First-principles data

AlLa3S7V (P6_3, no. 173) by r²SCAN and HSE06 → elastic constant C11 108 GPa, elastic constant C12 33.7 GPa, elastic constant C13 48.5 GPa, elastic constant C33 65.5 GPa, elastic constant C44 38.5 GPa
barium indium oxide (Ba2In2O5) (Pmm2, no. 25) by DFT-r2SCAN → elastic constant C44 42.8 GPa, elastic constant C55 53.2 GPa, elastic constant C66 59.2 GPa
CuGaGeS4 (I-4) by DFT-r2SCAN → elastic constant C11 78.9 GPa, elastic constant C12 35.7 GPa, elastic constant C13 39.7 GPa, elastic constant C33 85.0 GPa, elastic constant C44 44.3 GPa, elastic constant C66 47.6 GPa
Al4O11Y4 (Pm, no. 6) by DFT-r2SCAN → elastic constant C44 153 GPa, elastic constant C55 101 GPa, elastic constant C66 135 GPa, elastic constant C15 -5.1 GPa, elastic constant C25 -3.3 GPa, elastic constant C35 -1.3 GPa
Ba3Ho4O9 (R32, no. 155) by DFT-r2SCAN → elastic constant C11 199 GPa, elastic constant C12 88.4 GPa, elastic constant C13 60.2 GPa, elastic constant C33 221 GPa, elastic constant C44 42.5 GPa, elastic constant C14 -5.1 GPa
Nb2O8ZnZr (P2, no. 3) by DFT-r2SCAN → elastic constant C44 56.8 GPa, elastic constant C55 86.1 GPa, elastic constant C66 28.9 GPa, elastic constant C15 -1.3 GPa, elastic constant C25 -16.7 GPa, elastic constant C35 9.2 GPa
Mg4MnSTe4 (I-4, no. 82) by r²SCAN+rVV10 and HSE06 → elastic constant C11 58.4 GPa, elastic constant C12 33.6 GPa, elastic constant C13 37.8 GPa, elastic constant C33 54.3 GPa, elastic constant C44 20.1 GPa, elastic constant C66 16.0 GPa
O6RhSbSn (P4_2nm, no. 102) by DFT-r2SCAN → elastic constant C11 268 GPa, elastic constant C12 203 GPa, elastic constant C13 153 GPa, elastic constant C33 489 GPa, elastic constant C44 101 GPa, elastic constant C66 218 GPa